[transition-state theory on ωB97M-V//r2SCAN+rVV10] α-cristobalite SiO2(101) with 4.9 × 10¹⁴ F atoms per cm², ligand transfer F* + BI3 → I* + BFI2, which hands I to a top Si atom (originally bonded to 3 O and 1 F), A = 1.63 nm² per surface cell (remark: r2SCAN+rVV10 missed its lab check on barriers): log10 of the reaction rate per free site (s⁻¹) from the gas at 1 Torr and 150 °C = -12.4, log10 of the reaction rate per free site (s⁻¹) from the gas at 1 Torr and 250 °C = -10.0, log10 of the reaction rate per free site (s⁻¹) from the gas at 1 Torr and 350 °C = -8.4, log10 of the rate constant (s⁻¹) from the adsorbed state at 150 °C = -4.8, log10 of the rate constant (s⁻¹) from the adsorbed state at 250 °C = -1.6, log10 of the rate constant (s⁻¹) from the adsorbed state at 350 °C = 0.6
[transition-state theory on rev-vdW-DF2//r2SCAN+rVV10] Ge(100)-(2×1):H with one H per dimer atom, etch step (*Ge)2(*GeH)Ge• + CH3F(g) → (*Ge)2(*GeH)GeF + CH3(g) (the dangling bond taking F from CH3F), 1.28 nm² slab model (remark: r2SCAN+rVV10 missed its lab check on barriers; semilocal DFT tends to lower or remove radicals' barriers): log10 of the reaction rate per free site in s⁻¹ from the gas phase at 1 Torr and 25 °C = -7.5, log10 of the reaction rate per free site in s⁻¹ from the gas phase at 1 Torr and 250 °C = -2.4, log10 of the reaction rate per free site in s⁻¹ from the gas phase at 1 Torr and 600 °C = 0.5, log10 of the rate constant in s⁻¹ for reaction from the adsorbed state at 25 °C = -1.2, log10 of the rate constant in s⁻¹ for reaction from the adsorbed state at 250 °C = 4.9
[transition-state theory on r2SCAN+rVV10] β-Si3N4(10-10) with NH2 and NH coverages of 4.5 and 4.5 nm⁻², etch step (*N)2Si(OH)2 + H2O(g) → (*N)Si(OH)3 + *NH (H2O breaking the Si-N back bond, with a neighbouring group of the surface as the proton's relay; once the site has reacted with 1 H2O), 1.32 nm² slab model (remark: this method missed its lab check on barriers): log10 of the reaction rate per free site in s⁻¹ from the gas phase at 1 Torr and 250 °C = -8.8, log10 of the reaction rate per free site in s⁻¹ from the gas phase at 1 Torr and 600 °C = -4.2, log10 of the rate constant in s⁻¹ for reaction from the adsorbed state at 25 °C = -17.3, log10 of the rate constant in s⁻¹ for reaction from the adsorbed state at 250 °C = -4.6, log10 of the rate constant in s⁻¹ for reaction from the adsorbed state at 600 °C = 2.1
[transition-state theory on rev-vdW-DF2//r2SCAN+rVV10] otherwise H-covered 3C-SiC(001)-2×1, reaction SiH2Cl2(g) → SiHCl2* + H* (dissociative adsorption) at the two atoms of one dimer (bare Si and bare Si), 1.52 nm² cell (remark: r2SCAN+rVV10 missed its lab check on barriers; a barrierless path may exist): log10 of the reaction rate per free site in s⁻¹ from the gas at 1 Torr and 1100 °C = 2.0, log10 of the reaction rate per free site in s⁻¹ from the gas at 1 Torr and 1350 °C = 2.0, log10 of the reaction rate per free site in s⁻¹ from the gas at 1 Torr and 1600 °C = 2.0, log10 of the rate constant in s⁻¹ from the adsorbed state at 1100 °C = 11.5, log10 of the rate constant in s⁻¹ from the adsorbed state at 1350 °C = 11.6